DFT results

Formula, Case, Method, "Share of the lattice thermal conductivity that is tunnelling between modes at 300 K by the Boltzmann equation in r2SCAN, with one element's mass changed [%]", "Share of the heat-carrying phonons' scattering that is by four-phonon collisions at 300 K by the Boltzmann equation in r2SCAN, with one element's mass changed [%]", "Free path beyond which half of the heat is carried at 300 K by the Boltzmann equation in r2SCAN, with one element's mass changed [nm]", "Mean lattice thermal conductivity in grains of 20 nm at 300 K by the Boltzmann equation in r2SCAN, with one element's mass changed [W/(m K)]"
β-platinic oxide, "temperature: 300, grain: 20, mass of: Pt, mass: 73.0", "Boltzmann equation in r2SCAN, with Pt's mass set to 73", 0.0, 2, 94.1, 19.82